DFT results

According to DFT-LDA, a 3-layer stack of H-MoTe2 in AbA BcB CaC stacking (sites labeled bottom to top, uppercase for anions and lowercase for cations) (remark: not checked against measurements) has an average electrostatic potential at the atoms of layer 2 relative to those of layer 1 (layers numbered from the bottom) of -54.5 mV and an average electrostatic potential at the atoms of layer 3 relative to those of layer 2 (layers numbered from the bottom) of -79.8 mV.
At the RPBE//r²SCAN+rVV10 level, the reaction 1/2 S2(g) → S(surface) on copper (111) surface, bare before adsorption, with 18.2 × 10¹⁴ S atoms/cm² adsorbed (periodic surface cell, 0.66 nm² in area) (remark: r2SCAN+rVV10 missed its lab check; a rebuilt layer, which a real surface needn't reach) shows an avg. reaction energy, zero to current coverage of -0.94 eV and an average reaction energy from 13.7 per nm² to this coverage of -0.71 eV.
At the ωB97M-V//ωB97X-D3(BJ) level, gaseous Ru(CNMe) (name: (methyl isocyanide)ruthenium) (remark: spin-contaminated) shows a ΔE for anion relaxation from the neutral equilibrium structure of -0.36 eV.
According to r²SCAN + harmonic transition-state theory, dangling bond on a silicon atom with two Si and one O nearest neighbors, in the vicinity of the HfO₂/Si(001) interface (0.4 Å into the Si from interface 1, the upper (001) face of Si against HfO2, total charge 0, reaction: Si• + HF → Si-F + H) (remark: one path at one site in one model; the released atom ends up bonded, not free; an end point may not be fully relaxed; more than one step, with one saddle converged; only H's modes are counted; no tunnelling; not checked against measurements) has a factor by which the reverse reaction is faster with hydrogen than with deuterium at 125 °C of 0.6 and a factor by which the reverse reaction is faster with hydrogen than with deuterium at 400 °C of 0.8.
According to r²SCAN + a Boltzmann size-effect model, YCo₂Si₂ in I4/mmm (single-crystalline, (100) top surface, in-plane current with I ⟂ [010], specularity parameter p = 0 at all surfaces) (remark: not checked against measurements; its bulk resistivity comes from a calculation that missed its lab check) has a film resistivity ρ at t = 5 nm, T = 295 K of 15.5 μΩ·cm, a film resistivity ρ at t = 10 nm, T = 295 K of 11.8 μΩ·cm and a film resistivity ρ at t = 20 nm, T = 295 K of 9.81 μΩ·cm.
At the rev-vdW-DF2 level, the reaction Ti(N(CH3)2)4* + H* → Ti(N(CH3)2)3* + HN(CH3)2* on Si-terminated C49-TiSi2(021) (axes a < c < b) (remark: this method puts whole depositions too far uphill) shows a surface reaction energy ΔE, each adsorbate in its own cell of -0.66 eV.
At the rev-vdW-DF2 level, Si₂Cl₆ on the mixed silicon/titanium-terminated Ti₅Si₃ (0001) surface (remark: the program warned about an electronic state; some starts fell apart, so it may be short-lived) shows a shortest adsorbate-to-substrate Cl–Ti bond distance of 2.61 angstrom, a d_max(Cl-Si) within the adsorbate of 2.10 angstrom and a Si–Si bond length in the adsorbate of 2.38 angstrom.
At the r2SCAN meta-GGA level, the Cu interstitial (Cuᵢ) in quartz-type GeO₂ (remark: the spin is unsure; a lower state may be missing) shows a no. of unpaired electrons for defect charge +2 of 1, a no. of unpaired electrons for defect charge +1 of 0.0, a no. of unpaired electrons for defect charge 0 of 1 and a m_loc(Cu), q = +2, PAW-sphere projection of 0.67 μ_B.
According to PBEsol on r²SCAN geometries, dissolved Mn in CoSi₂ in Fm-3m (chemical potentials bounded by the elemental phases or spontaneous vacancy formation, competing compounds not considered) (remark: not checked against measurements) has an activation energy for interstitial diffusion at equilibrium under Co-rich conditions, referenced to the most stable site of 2.99 eV and an activation energy for interstitial diffusion at equilibrium under Si-rich conditions, referenced to the most stable site of 2.99 eV.
At the r²SCAN+rVV10 level, polar orthorhombic (Pca21) Hf0.5Zr0.5O2 with Ge on 6.25% of the cation sites and uncompensated vacancies on 3.12% of the O sites (stress-free, one quasi-random Hf15Zr15Ge2O62 cell) (remark: not checked against measurements) shows a mean static dielectric constant at fixed strain of 25.3, an average ion-clamped dielectric constant ε∞ of 4.96, a static relative permittivity εr along the long axis a at constant strain of 26.1, a static dielectric constant along b at fixed strain of 23.8 and a static relative permittivity εr along the polar c-axis at constant strain of 26.1.
At the PBE0-D3(BJ)//ωB97X-D3(BJ) level, the process TeO₂(OH)(g) + e⁻ → TeO(OH)(g) + O⁺(g) + 2e⁻ (remark: not checked against measurements) shows a thermochemical threshold at 0 K of 16.33 eV.
At the HSE06 hybrid DFT level, Cl on O's site in amorphous InGaZnO4 (at an O site originally bonded to Ga at 1.86 Å, Zn at 1.97 Å, In at 2.21 Å) (remark: a learned potential made the glass; not checked against measurements; one site in one model) shows a reaction energy Er for occupying the vacant O site from ½Cl₂ (charge state going from 0 to +1, electron chemical potential at the CBM, negative if downhill) of -1.65 eV and a reaction energy Er for occupying the vacant O site from ½Cl₂ (charge state going from +2 to +1, electron chemical potential at the CBM, negative if downhill) of -1.82 eV.